At the DD-PBE0 on HSE06 geometries level, the (In_Zn–V_Zn) defect complex in wurtzite ZnO (charge +1, spin 1, about Cs symmetry, nucleus: Zn with 4 O at 1.94 to 2.00 Å, 2.0 Å from the atom with the most spin, mean of 2 alike, the lower in isotropic coupling's size of 2 such) shows a quadrupole coupling eQVzz/h of ⁶⁷Zn of 16.8 MHz and a net spin on the atom (in its Voronoi cell) of 0.006 electrons.